DFT results

HgGaAlTe2Se2 [C2, No. 5] by DFT-HSE06 (remark: doubtful: it includes the strain energy of another functional's geometry) => energy of mixing ΔE_mix (reference states: HgGaAlTe4 and HgGaAlSe4, both in space group I-4) 8.726 meV per atom